DFT results

At the LAK on r2SCAN geometries level, an In atom (bonded to 6 O at 2.11 to 2.28 Å) in amorphous InGaZnO4 (cooled at 270 K/ps) (defect-free, quenched sample 8) (remark: such values missed their lab check, which had only other elements; a learned potential made the glass) shows a ¹¹⁵In quadrupolar coupling constant C_Q of -179 MHz.